At the LDA level, GaBiO2S (P4mm) shows an electron effective mass of 0.28 m0.
At the r2SCAN level, WMoCo (Imm2) shows a DOS near E_F (about ±0.2 eV) of 1.095 states/eV per atom and an average v_F of 2.694 10⁵ m/s.